DFT results

Crystal; Symmetry; System; Method; Remark; Result
TaRuCo2; I4/mmm; -; DFT (PBEsol); -; V/N 12.6 Å^3/atom
Ti3MoC3; Cmcm; -; r2SCAN meta-GGA; -; "a 8.648 Å; cell length b 8.430 Å; c-axis lattice parameter 4.322 Å"
(1 0 1)-oriented Y4Sc3 surface; I4/mmm; 3.4 Å thick film; DFT (PBEsol); -; theoretical E_gap 0.00 eV
(1 1 0)-oriented ZrRhAs surface; F-43m; 6.4 Å thick film; DFT-LDA; -; theoretical E_gap 0.00 eV
ZrTi2Sn2S10; P3m1; neutral v_{S} defect (site 7 of 10), 45-atom supercell, referenced to the pure elements; r²SCAN+rVV10; -; formation energy E_f 2.01 eV
Nb3Ru4Cu; I4/mmm; neutral v_{Nb} defect (8-fold site), 32-atom supercell, referenced to the pure elements; HSE06 hybrid DFT; doubtful: it includes the strain energy of another functional's geometry; formation energy E_f 4.14 eV
Pt11Al5; P2/m; Zn_{Pt} defect (site 1 of 7), 1 out of 22; r2SCAN meta-GGA; -; substitution energy E_sub -0.63 eV
LiLa2FeO6; R-3; -; M08-HX; not the ground state; "theoretical widest gap in the density of states around EF 3.940 eV; theoretical gap between the highest occupied and lowest unoccupied levels 3.940 eV; largest single-site spin moment (m_max) 3.356 μB"
LiBeAs; P6_3mc; -; r2SCAN meta-GGA; -; electron effective mass m* 0.39 m₀
Ra2PbTeO6; Fm-3m; Bi_{Pb} defect, 1 out of 4; mBEEF; doubtful; substitution energy E_sub 1.16 eV
Pd12CuSb3; P4/mmm; neutral Pd vacancy (site 5 of 5), 32-atom cell; r2SCAN meta-GGA; -; N(E) within ~0.4 eV of EF 0.505 states/eV per atom
Al6As5Sb; P-4m2; Be_{Al} defect (site 3 of 3), 1 out of 12; optB86b-vdW; doubtful: it includes the strain energy of another functional's geometry; substitution energy E_sub 0.75 eV
ordered Rb0.5Li0.5HCl2; I222; -; AM05; -; V/N 24.3 Å^3/atom
β-MoB2; -; Pd_{Mo} defect, 12.5% Pd doping; DFT (PBEsol); -; N(E) within ~0.4 eV of EF 0.364 states/eV per atom
wurtz-kesterite Li2CoSnS4; -; Fe_{Co} defect, 1 out of 4; r²SCAN+rVV10; doubtful: it includes the strain energy of another functional's geometry; substitution energy E_sub -0.07 eV
CsPb2Cl5; Immm; -; PET-OMAD-S+D3(BJ) (machine-learned potential); -; "G_VRH 10.91 GPa; Young's modulus (Voigt–Reuss–Hill average) 28.80 GPa; Hill-averaged Poisson ratio 0.320; longitudinal wave velocity of the polycrystalline aggregate 2.809 km s⁻¹; speed of sound (shear waves, polycrystal) 1.446 km s⁻¹; elastic-constant Debye temperature TD 157.2 K"
monoclinic Sr2SiO4; -; Cd_{Si} defect, 1 out of 4; HSE06 hybrid DFT; -; "a 5.763 Å; cell length b 7.276 Å; c-axis lattice parameter 11.12 Å; average nearest-neighbor distance at the 4-coordinate dopant site 2.117 Å; volume change per atom 6.804 %"
(1 0 0)-oriented ScSeS surface; P2_1; 14.7 Å thick film; r2SCAN meta-GGA; doubtful: the cells may differ in a second way, such as a distortion that only some of them made, so their differences needn't come from the stated change; electron affinity χ 3.82 eV
RuCo2CuAl4; P4/mmm; neutral v_{Ru} defect, 32-atom supercell, referenced to the pure elements; BEEF-vdW; -; formation energy E_f 1.87 eV
ZrS3; P2_1/m; Lu_{Zr} defect, 1 out of 8; vdW-DF-cx; doubtful; "total spin moment per cell 0.293 μB; largest single-site spin moment (m_max) 0.041 μB"
ScInCrWO8; P3m1; -; DFT (PBEsol); -; median energy of optical excitations 5.671 eV
ordered GaSe0.75S0.25; Pmc2_1; neutral v_{Ga} defect (site 2 of 4), 32-site supercell; HISS; -; "theoretical widest gap in the density of states around EF 1.178 eV; theoretical gap between the highest occupied and lowest unoccupied levels 0.117 eV; total spin moment per cell 1 μB; largest single-site spin moment (m_max) 0.304 μB"
TaSnSSe3; Pm; -; HSE06+D3(BJ); doubtful: it includes the strain energy of another functional's geometry; E_f -0.67 eV per atom
WTe2; P-6m2; atomically thin sheet, 2 layers thick; HISS; -; "theoretical smallest valence-to-conduction band gap at the same k-point 1.494 eV; reciprocal of the direction-averaged inverse hole effective mass 0.340 m₀"
(0 1 0)-oriented RbLiCdS2 surface; C2/m; 6.3 Å thick film; r²SCAN+D3(BJ)-ATM; doubtful: it includes the strain energy of another functional's geometry; E_surf 0.56 J/m^2
Sc3BiTe2; I4/mmm; (110) surface, 5.8 Å film; r2SCAN meta-GGA; -; E_surf 0.32 J/m^2
(0 1 0)-oriented MgZn2O3 surface; Cc; 4.8 Å thick film; DFT (PBEsol); -; electron affinity χ 3.56 eV
(0001)-oriented BaPb3 surface; R-3m; 5.7 Å thick film; DFT (PBEsol); -; E_surf 0.40 J/m^2
CaAu6Zn6; P6/mmm; -; HISS; -; N(E) within ~0.4 eV of EF 0.288 states/eV per atom
Sr5O4; I4/m; Ca_{Sr} defect (5-fold site), 1 out of 20; AM05; doubtful: it includes the strain energy of another functional's geometry; substitution energy E_sub -0.22 eV
Mn2FeCoC4; C2; -; DFT (PBEsol); -; "N(E) within ~0.4 eV of EF 0.590 states/eV per atom; spin polarization P close to the Fermi level -39.88 %; largest single-site spin moment (m_max) 0.664 μB"
In4GaAl2As7; Cm; neutral v_{As} defect (site 4 of 7), 42-site supercell; DFT-LDA; doubtful; "total spin moment per cell 0.001 μB; largest single-site spin moment (m_max) 0.000 μB"